Computed values

We ran LAK on r2SCAN geometries on an In atom (bonded to 5 O; 3.86 Å from the defect) at an O vacancy (charge 0; the missing O was bonded to 2 In and 1 Ga; nearest metals Ga at 1.7 Å, In at 2.0 Å, In at 2.5 Å, Zn at 2.9 Å and In at 3.0 Å) in amorphous InGaZnO4 quenched at 270 K/ps (remark: such values missed their lab check, which had only other elements; a learned potential made the glass) and found that its ¹¹⁵In NMR quadrupolar coupling parameter C_Q is 76 MHz. When an In atom (bonded to 6 O; to 5 O without the defect; 2.57 Å from the defect) at interstitial H (charge -1; as a hydroxyl; nearest metals Ga at 2.4 Å, In at 2.6 Å, In at 2.7 Å, Ga at 2.8 Å and Ga at 2.9 Å) in amorphous oxide of In and Ga in the atomic ratio 1:1 is calculated with DFT (r2SCAN) (remark: such values missed their lab check, which had only other elements; a learned potential made the glass; the structure isn't a minimum in HSE06; metals trap two of the electrons, and in HSE06 such forms are almost never as stable as charge +1; includes a lasting rearrangement of the glass), the ¹¹⁵In NMR quadrupolar coupling parameter C_Q is -104 MHz and the ηQ is 0.67.